Simulation summary

amorphous InGaZnO4 (cooled at 3 K/ps), metal atom (of those within 4 Å) whose 1s level changes most at interstitial H (charge +1) by r2SCAN meta-GGA (remark: such values missed their lab check, which had only other elements; a learned potential made the glass; some sites include a lasting rearrangement of the glass) => size of the quadrupole coupling C_Q of ¹¹⁵In (mean over 15 sites where that is In) 247 MHz, size of the quadrupole coupling C_Q of ¹¹⁵In (lowest of 15 sites where that is In) 139 MHz, size of the quadrupole coupling C_Q of ¹¹⁵In (highest of 15 sites where that is In) 359 MHz, scatter (1σ) of the size of the quadrupole coupling C_Q of ¹¹⁵In (over 15 sites where that is In) 63 MHz, size of the quadrupole coupling C_Q of ¹¹⁵In (mean over the 7 sites where it's bonded to 5 O) 274 MHz, size of the quadrupole coupling C_Q of ¹¹⁵In (mean over the 8 sites where it's bonded to 6 O) 224 MHz